Calculated properties

| Formula | Symmetry | Functional | Result |
|---|---|---|---|
| Ba₂Zn₂AsPO | No. 8 | DFT (r2SCAN) | gap slope with pressure -13.1 meV/GPa; theoretical gap slope with log volume 0.76 eV; theoretical least direct gap slope with log volume 0.25 eV; hydrostatic bulk modulus 57.6 GPa |
| KSb4F13 | I-4 | DFT (r2SCAN) | gap slope with pressure -32.4 meV/GPa; theoretical gap slope with log volume 0.72 eV; theoretical least direct gap slope with log volume 0.73 eV; hydrostatic bulk modulus 22.1 GPa |
| MgBeS₂ | No. 122 | DFT (r2SCAN) | gap slope with pressure -37.9 meV/GPa; theoretical gap slope with log volume 2.86 eV; theoretical least direct gap slope with log volume 2.86 eV; hydrostatic bulk modulus 75.4 GPa |
| C₁₂H₁₆CoN₂O₈ | No. 44 | r²SCAN+rVV10 | gap slope with pressure -81.1 meV/GPa; theoretical gap slope with log volume 2.58 eV; theoretical least direct gap slope with log volume 2.54 eV; log moment slope with log volume -0.17; hydrostatic bulk modulus 31.8 GPa |
| BaGd₂CoO₅ | No. 71 | r²SCAN+U | gap slope with pressure -28.9 meV/GPa; theoretical gap slope with log volume 3.97 eV; theoretical least direct gap slope with log volume 3.97 eV; log moment slope with log volume 0.03; hydrostatic bulk modulus 137 GPa |
| K₄P₂S₆·4H₂O | No. 14 | DFT (r2SCAN) | gap slope with pressure 20.5 meV/GPa; theoretical gap slope with log volume -0.42 eV; theoretical least direct gap slope with log volume -0.57 eV; hydrostatic bulk modulus 20.6 GPa |
| InSiO3 | P-31m | DFT (r2SCAN) | gap slope with pressure 81.1 meV/GPa; theoretical gap slope with log volume -10.5 eV; theoretical least direct gap slope with log volume -10.5 eV; hydrostatic bulk modulus 130 GPa |
| ZrF₄ | No. 2 | DFT (r2SCAN) | gap slope with pressure 10.5 meV/GPa; theoretical gap slope with log volume -0.71 eV; theoretical least direct gap slope with log volume -0.90 eV; hydrostatic bulk modulus 67.7 GPa |
| CaLa2MnO6 | R-3 | r²SCAN+U | gap slope with pressure 38.4 meV/GPa; theoretical gap slope with log volume -5.30 eV; theoretical least direct gap slope with log volume -4.85 eV; log moment slope with log volume 0.40; hydrostatic bulk modulus 138 GPa |
| CaC₈O₄F₄·4H₂O | No. 11 | r²SCAN+rVV10 | gap slope with pressure -64.1 meV/GPa; theoretical gap slope with log volume 1.92 eV; theoretical least direct gap slope with log volume -0.02 eV; hydrostatic bulk modulus 29.9 GPa |
| Pb₂YSbO₆ | No. 12 | DFT (r2SCAN) | gap slope with pressure -8.7 meV/GPa; theoretical gap slope with log volume 1.21 eV; theoretical least direct gap slope with log volume 1.10 eV; hydrostatic bulk modulus 139 GPa |
| Ba3GeN | C2/m | r²SCAN+rVV10 | gap slope with pressure 49.5 meV/GPa; theoretical gap slope with log volume -1.18 eV; theoretical least direct gap slope with log volume -0.45 eV; hydrostatic bulk modulus 23.8 GPa |